| compound | system | method | effective coordination number of Sc | mean bond length of Sc [Å] | effective coordination number of Hf | mean bond length of Hf [Å] | effective coordination number of O | mean bond length of O [Å] |
|---|---|---|---|---|---|---|---|---|
| Sc-doped antipolar orthorhombic Pbca HfO2 with 12.5% Sc on the cation sites and 3.12% charge-compensating O vacancies on the O sites | lattice-matched to the polar phase's (111) plane under 0% biaxial strain, own minimum-energy orientation, cation disorder from a single Hf28Sc4O62 SQS | r2SCAN+rVV10 | 6.3 | 2.140 | 6.6 | 2.123 | 3.4 | 2.125 |